First-principles data

Crystal	Space group	System	Method	Volume [Å³/atom]
Nb2Ru4CuAl3	Amm2	+1.6% biaxial strain in the (010) plane	DFT (PBEsol)	14